Compound	Symmetry	System	Functional	Remark	Result
cubic NaCl(100) deposited on cubic SrN2O6(100)	-	-	r2SCAN+rVV10	-	ideal work of separation 0.184 J/m2; shortest interatomic distance across the interface 2.57 angstrom; interface dipole 0.210 eV
cubic Ar(111) deposited on tetragonal ThSiO4(100)	-	-	r2SCAN+rVV10	-	ideal work of separation 0.214 J/m2; shortest interatomic distance across the interface 3.37 angstrom; interface dipole -0.536 eV
cubic NiSi2(111) deposited on cubic BAs(110)	-	-	r2SCAN+rVV10	this method failed a lab check: work of separation	ideal work of separation 1.69 J/m2
tetragonal In(110) contact to hexagonal PbI2(0001) [4H polytype]	-	-	r2SCAN+rVV10 with HSE06 band edges	this method failed a lab check: a barrier's change between two metals on one substrate	electron injection barrier -0.251 eV; hole injection barrier 2.45 eV
tetragonal IrO2(100) deposited on monoclinic MgWO4(010)	-	-	r2SCAN+rVV10	-	shortest interatomic distance across the interface 1.98 angstrom; interface dipole 1.30 eV
trigonal MgCl2(0001) deposited on rhombohedral Al2O3(0001)	-	-	r2SCAN+rVV10	-	ideal work of separation 0.300 J/m2; shortest interatomic distance across the interface 2.78 angstrom; interface dipole -0.592 eV
cubic LiCl(100) deposited on trigonal Ag2BaS2(0001)	-	-	r2SCAN+rVV10	-	ideal work of separation 0.457 J/m2; shortest interatomic distance across the interface 2.73 angstrom; interface dipole -0.451 eV
tetragonal SrWO4(001) deposited on tetragonal Cu2ZnGeS4(001)	-	-	r2SCAN+rVV10	-	ideal work of separation 0.668 J/m2; shortest interatomic distance across the interface 2.21 angstrom; interface dipole -0.686 eV
tetragonal MnPd(110) deposited on tetragonal CuAl2(110)	-	-	r2SCAN+rVV10	-	ideal work of separation 2.91 J/m2; shortest interatomic distance across the interface 2.47 angstrom; contact potential difference Φ(MnPd) − Φ(CuAl2) -0.361 eV
Fm-3m Cu(100) on I41/a CaWO4(001)	-	-	r2SCAN+rVV10 with HSE06 band edges	this method failed a lab check: a barrier's change between two metals on one substrate	electron injection barrier 0.699 eV; hole injection barrier 4.88 eV
Ca2Mg2Hf3ZrO12	P4_1, #76	(100) surface	r2SCAN	-	ionisation energy 5.10 eV
P-3m1 MgCl2(0001) on P63/mmc Sc2O2S(0001), fit 2	-	-	r2SCAN+rVV10 with HSE06 band edges	-	valence band offset Ev(MgCl2) − Ev(Sc2O2S) -2.94 eV; conduction band offset Ec(MgCl2) − Ec(Sc2O2S) 0.815 eV
SiSn (Sn fraction 0.0625)/GeSn (Sn fraction 0.125) on a (001) Si0.59375Ge0.40625 substrate	-	-	HSE06 + SOC	-	conduction band offset Ec(Ge0.875Sn0.125) − Ec(Si0.9375Sn0.0625) 0.369 eV; valence band offset Ev(Si0.9375Sn0.0625) − Ev(Ge0.875Sn0.125) -1.01 eV; theoretical band gap Eg of Si0.9375Sn0.0625 0.910 eV
trigonal MgBr2(0001) deposited on rhombohedral SmSI(0001)	-	-	r2SCAN+rVV10	-	ideal work of separation 0.147 J/m2; shortest interatomic distance across the interface 3.77 angstrom; interface dipole -0.00786 eV
hexagonal Ru(0001) deposited on orthorhombic YAlO3(110)	-	-	r2SCAN+rVV10	this method failed a lab check: work of separation	ideal work of separation 1.21 J/m2
tetragonal CaMoO4(001)/tetragonal ZrO2(100) heterojunction, lattice match 2	-	-	r2SCAN+rVV10 with HSE06 band edges	-	valence band offset Ev(CaMoO4) − Ev(ZrO2) -0.721 eV; conduction band offset Ec(CaMoO4) − Ec(ZrO2) -1.59 eV